First-principles data

amorphous Al2O3 surface at a coverage of 7.2 F atoms per nm², surface Al atom (bonded to F and 4 O, and to S of the adsorbate; 1.7 Å below the adsorbate-free surface's top heavy atom) beside intact adsorbed EtSH, adsorbate coverage of 0.90 per nm² / HSE06 ΔSCF on r2SCAN+rVV10 geometries (remark: its lab check passed, but had no case like this; one small patch, and a learned potential made the glass; the surface is metastable, as it has a lower form; its calibration, in a metal, may not carry over; a bond of the surface opens) / core-level Al 2p3/2 binding energy (from the vacuum level of the adsorbate-free surface, calibrated to one measured line) 81.58 eV
clean NiAl(110), surface Al atom (bonded to 6 Ni and 4 Al, and to Cl of the adsorbate; level with the adsorbate-free surface's top heavy atom; one of 2 alike) beside reacted SiMe2Cl2 (split into C2H6ClSi (on Al and Ni) and Cl (on Al and Ni)), adsorbate coverage of 1.08 per nm² / RPBE ΔSCF on r2SCAN+rVV10 geometries (remark: its lab check passed, but had no case like this; its calibration, in a metal, may not carry over; other products may be lower) / core-level Al 2p3/2 binding energy (from the Fermi level, calibrated to one measured line) 72.94 eV